| Compound | Space group | Case | Functional | Remark | Result |
|---|---|---|---|---|---|
| trigonal ordered GaP0.5As0.375Sb0.125 | P3m1 | constrained to the In8P4As3Sb lattice | DFT-r2SCAN | - | avg. NN distance rNN 2.581 Å; average distance from the Ga site to its 4 nearest neighbors 2.627 Å |
| rhombohedral Cu2 Nb1 O6 V1 | R3 | -4.5% strain along the [0001] axis, no transverse cell relaxation | DFT-r2SCAN | - | E(ε) − E(0) 14.39 meV atom⁻¹; uniaxial stress (tension positive) -9.456 GPa |
| Sc3Au2Cu | P-3m1 | - | DFT-PBEsol | - | formation energy from the elements -0.64 eV atom⁻¹ |
| orthorhombic As1 Ir1 La1 P1 Ru1 | C2221 | - | MS0 | doubtful: it includes the strain energy of another functional's geometry | formation energy from the elements -0.88 eV atom⁻¹ |
| Ba5Sb2OTe | P4/mmm | - | DFT-r2SCAN | - | mean atomic volume 38.8 Å^3/atom |
| orthorhombic In1 Pd2 | Pnma | - | DFT-r2SCAN | - | DOS near EF (about ±0.4 eV) 0.381 states/eV per atom |
| ZrRuCuAl | F-43m | - | MACE-MPA-0 (machine-learned potential) | - | mean atomic volume 15.6 Å^3/atom |
| orthorhombic Al1 Cu5 Nb2 | Pmmm | constrained to the Nb2Ru5Al lattice | DFT-r2SCAN | - | DOS near EF (about ±0.2 eV) 1.066 states/eV per atom |